Calculated properties

We ran r2SCAN on a Zn atom (bonded to 4 O; 2.65 Å from the defect) at an O vacancy (charge +2; the missing O was bonded to 4 Zn; nearest metals Zn at 2.4 Å, Zn at 2.5 Å, Zn at 2.5 Å, Zn at 2.6 Å and Zn at 2.8 Å) in amorphous indium-zinc oxide (1:3 In:Zn) (remark: such values missed their lab check; a learned potential made the glass) and found that its quadrupole coupling C_Q of ⁶⁷Zn is 15.4 MHz and its field-gradient asymmetry η is 0.32.
We ran ωB97X-D3(BJ) on gaseous Ru(allyl)2⁻ (doublet, anion of: bis(allyl)ruthenium) and found that its shortest Ru-C distance (center to ligand) is 2.073 Å, its longest Ru-C distance (center to ligand) is 2.162 Å and its allyl-Ru-allyl angle is 168 degrees.
When zinc blende AlN with Mg on 4.17% of the cation sites and Ta on 2.08% of the cation sites (stress-free, one quasi-random Al45Mg2TaN48 cell) is calculated with r2SCAN+rVV10, the mean Bader charge of Al is 2.49 e, the mean Bader charge of Ta is 2.50 e, the mean Bader charge of Mg is 1.69 e and the mean Bader charge of N is -2.46 e.
When an O vacancy in amorphous InGaZnO4 of low density (5.53 g/cm³) (168-atom sample no. 8) is calculated with HSE06 (relaxed in HSE06) (remark: a learned potential made the glass; not checked against measurements; the RPA puts such levels lower in energy), the transition level below conduction band (+2/0, between each charge's most stable site) is 0.17 eV.
We ran PBE0-D3(BJ)//ωB97X-D3(BJ) on dissociative electron attachment to gas-phase BCl3(AsH3) producing BCl3⁻ and AsH3 (remark: not checked against measurements) and found that its thermochemical threshold energy at 0 K is -0.53 eV.
We ran a collision-limit estimate on PBE0-D3(BJ) on the gas-phase reaction TiF(NMe2)3 → Ti(NMe2)3 + F (remark: not checked against measurements) and found that its log10 of an upper bound on the high-pressure rate constant in s⁻¹ (200 °C) is -49.0, its log10 of an upper bound on the high-pressure rate constant in s⁻¹ (300 °C) is -37.5 and its log10 of an upper bound on the high-pressure rate constant in s⁻¹ (400 °C) is -29.3.
When the reaction B-N + HF → B-F + H-N of one molecule with one B-N bond in sp²-bonded a-BN (mean over 3 typical bonds) is calculated with PBE0-D3(BJ) on r2SCAN+rVV10 geometries (remark: the same calculation in r2SCAN+rVV10 missed its lab check on reaction energies; the glass is a bond-switching model; many such bonds gave no path; at some sites the attacked bond doesn't fully break), the reaction energy (from the free gas and the empty glass, negative if favourable) is -0.66 eV.
When the reaction chain-C6* → CCCCC* + C* on Si-terminated NiSi2(111) (chain-C6: a chain of bare carbon atoms) is calculated with harmonic transition-state theory on r2SCAN+rVV10//rev-vdW-DF2 (remark: the same calculation in rev-vdW-DF2 missed its lab check on barriers; the surface itself rearranges; no saddle, and the path may rise further), the log10 of the forward rate constant in s⁻¹ (200 °C) is -4.7, the log10 of the forward rate constant in s⁻¹ (300 °C) is -1.1, the log10 of the forward rate constant in s⁻¹ (400 °C) is 1.4 and the log10 of the backward rate constant in s⁻¹ (300 °C, per site at unit coverages) is 13.1.